Simulation summary

Na2LaBiS4 (P2/m)
functional: HSE06
calculated VBM–CBM gap: 2.57 eV

NbPdPt (Imm2), lattice parameters set to NbCoPd values
functional: r2SCAN
remark: doubtful: differences from other cells or methods may come from unequal k-meshes, smearings or other settings
softest optical mode frequency at q = 0 (negative if unstable): 174.8 1/cm